Simulation summary

When an O atom (neighbours Ga at 1.88 Å (which has 5 O), Ga at 1.88 Å (4 O), Ga at 1.97 Å (5 O)) in Ga-Zn-O in the amorphous phase (Ga:Zn at. ratio 5:1) (quenched, defect-free, sample ID 1, 1 eV broadening applied, energy calibrant: measured ZnO peak) is calculated with LAK with a full core hole on r2SCAN geometries (remark: such values missed their lab check; a learned potential made the glass), the rising-edge energy at 0.25 Mb in the O K-edge absorption spectrum is 532.90 eV, the O K-edge XAS intensity-weighted average energy (IWAE, 528–548 eV) is 538.68 eV, the oxygen K-edge absorption peak energy (1st of 3 peaks) is 534.5 eV, the O K-edge XAS peak position (peak 2 of 3) is 536.7 eV and the energy position of peak 3 of 3 in the O K-edge absorption spectrum is 542.3 eV.
When an O atom (neighbours Zn at 1.92 Å (which has 4 O), Zn at 1.96 Å (4 O), Zn at 2.04 Å (5 O), Zn at 2.07 Å (4 O)) in Ga-Zn-O in the amorphous phase (Ga:Zn at. ratio 1:5) (quenched, defect-free, sample ID 3, 1 eV broadening applied, energy calibrant: measured ZnO peak) is calculated with r2SCAN with half a core hole (remark: such values missed their lab check; a learned potential made the glass), the rising-edge energy at 0.25 Mb in the O K-edge absorption spectrum is 531.96 eV, the O K-edge XAS intensity-weighted average energy (IWAE, 528–548 eV) is 538.77 eV, the oxygen K-edge absorption peak energy (1st of 2 peaks) is 535.3 eV and the O K-edge XAS peak position (peak 2 of 2) is 538.8 eV.
We ran r2SCAN with half a core hole on an O atom (neighbours Ga at 1.83 Å (which has 5 O), In at 2.08 Å (6 O), In at 2.12 Å (5 O)) in amorphous InGaZnO4 cooled from the melt at 3 K/ps (quenched, defect-free, sample ID 5, 1 eV broadening applied, energy calibrant: measured ZnO peak) (remark: such values missed their lab check; a learned potential made the glass) and found that its rising-edge energy at 0.25 Mb in the O K-edge absorption spectrum is 531.52 eV, its O K-edge XAS intensity-weighted average energy (IWAE, 528–548 eV) is 538.84 eV, its oxygen K-edge absorption peak energy (1st of 3 peaks) is 533.5 eV, its O K-edge XAS peak position (peak 2 of 3) is 537.8 eV and its energy position of peak 3 of 3 in the O K-edge absorption spectrum is 539.9 eV.
When an O atom (neighbours In at 2.18 Å (which has 6 O), In at 2.25 Å (6 O), In at 2.25 Å (7 O), In at 2.28 Å (6 O)) in In-Zn-O in the amorphous phase (In:Zn at. ratio 5:1) (quenched, defect-free, sample ID 6, 1 eV broadening applied, energy calibrant: measured ZnO peak) is calculated with r2SCAN with half a core hole (remark: such values missed their lab check; a learned potential made the glass), the rising-edge energy at 0.25 Mb in the O K-edge absorption spectrum is 531.36 eV, the O K-edge XAS intensity-weighted average energy (IWAE, 528–548 eV) is 538.40 eV, the oxygen K-edge absorption peak energy (1st of 3 peaks) is 533.1 eV, the O K-edge XAS peak position (peak 2 of 3) is 538.3 eV and the energy position of peak 3 of 3 in the O K-edge absorption spectrum is 543.1 eV.
We ran LAK with a full core hole on r2SCAN geometries on an O atom (neighbours In at 2.06 Å (which has 5 O), In at 2.09 Å (6 O), In at 2.09 Å (6 O); 2.95 Å from the defect) at an O vacancy (charge 0; the missing O was bonded to 4 In; nearest metals In at 1.7 Å, In at 2.0 Å, In at 2.5 Å, In at 2.9 Å and Zn at 3.7 Å) in amorphous In-Ga-Zn oxide (In:Ga:Zn = 10:1:1) (1 eV broadening, energy scale calibrated to ZnO's measured peak) (remark: such values missed their lab check; a learned potential made the glass) and found that its rising-edge energy at 0.25 Mb in the O K-edge absorption spectrum is 531.34 eV, its O K-edge XAS intensity-weighted average energy (IWAE, 528–548 eV) is 538.01 eV, its oxygen K-edge absorption peak energy (1st of 3 peaks) is 534.0 eV, its O K-edge XAS peak position (peak 2 of 3) is 537.0 eV and its energy position of peak 3 of 3 in the O K-edge absorption spectrum is 542.3 eV.
When an O atom (neighbours Ga at 1.84 Å (which has 4 O), Zn at 1.99 Å (4 O), In at 2.11 Å (6 O); 2.58 Å from the defect) at an O vacancy (charge 0; the missing O was bonded to 2 Ga and 1 Zn; nearest metals Ga at 1.5 Å, Ga at 1.6 Å, Zn at 2.2 Å, Zn at 3.6 Å and Zn at 3.6 Å) in amorphous In-Ga-Zn oxide (In:Ga:Zn = 1:4:1) (1 eV broadening, energy scale calibrated to ZnO's measured peak) is calculated with r2SCAN with half a core hole (remark: such values missed their lab check; a learned potential made the glass), the rising-edge energy at 0.25 Mb in the O K-edge absorption spectrum is 531.85 eV, the O K-edge XAS intensity-weighted average energy (IWAE, 528–548 eV) is 538.81 eV, the oxygen K-edge absorption peak energy (1st of 3 peaks) is 533.9 eV, the O K-edge XAS peak position (peak 2 of 3) is 536.1 eV and the energy position of peak 3 of 3 in the O K-edge absorption spectrum is 543.7 eV.
We ran LAK with a full core hole on r2SCAN geometries on an O atom (neighbours Ga at 1.93 Å (which has 4 O), Ga at 2.17 Å (6 O), In at 2.21 Å (6 O), In at 2.22 Å (5 O)) in In-Ga-O in the amorphous phase (In:Ga at. ratio 1:5) (quenched, defect-free, sample ID 2, 1 eV broadening applied, energy calibrant: measured ZnO peak) (remark: such values missed their lab check; a learned potential made the glass) and found that its rising-edge energy at 0.25 Mb in the O K-edge absorption spectrum is 532.16 eV, its O K-edge XAS intensity-weighted average energy (IWAE, 528–548 eV) is 538.20 eV, its oxygen K-edge absorption peak energy (1st of 3 peaks) is 533.6 eV, its O K-edge XAS peak position (peak 2 of 3) is 539.1 eV and its energy position of peak 3 of 3 in the O K-edge absorption spectrum is 543.9 eV.
When an O atom (neighbours Ga at 1.76 Å (which has 4 O), Ga at 1.83 Å (5 O)) in amorphous Ga2O3 (quenched, defect-free, sample ID 5, 1 eV broadening applied, energy calibrant: measured ZnO peak) is calculated with r2SCAN with half a core hole (remark: such values missed their lab check; a learned potential made the glass), the rising-edge energy at 0.25 Mb in the O K-edge absorption spectrum is 531.45 eV, the O K-edge XAS intensity-weighted average energy (IWAE, 528–548 eV) is 538.69 eV, the oxygen K-edge absorption peak energy (1st of 5 peaks) is 535.1 eV, the O K-edge XAS peak position (peak 2 of 5) is 536.6 eV, the energy position of peak 3 of 5 in the O K-edge absorption spectrum is 542.0 eV and the 4th peak energy in O K-XANES (of 5 peaks) is 545.3 eV.
We ran r2SCAN with a full core hole on an O atom (of a hydroxyl; neighbours In at 2.18 Å (which has 6 O), Ga at 2.24 Å (6 O), In at 2.25 Å (6 O); H at 0.979 Å; 0.98 Å from the defect) at interstitial H (charge +1; as a hydroxyl; nearest metals Ga at 2.6 Å, In at 2.7 Å, In at 2.8 Å, In at 2.8 Å and Ga at 3.1 Å) in In-Ga-O in the amorphous phase (In:Ga at. ratio 2:1) (1 eV line broadening, absolute energy scale set by the measured peak of ZnO) (remark: such values missed their lab check; a learned potential made the glass) and found that its rising-edge energy at 0.25 Mb in the O K-edge absorption spectrum is 533.56 eV, its O K-edge XAS intensity-weighted average energy (IWAE, 528–548 eV) is 539.25 eV, its oxygen K-edge absorption peak energy (1st of 2 peaks) is 536.6 eV and its O K-edge XAS peak position (peak 2 of 2) is 539.5 eV.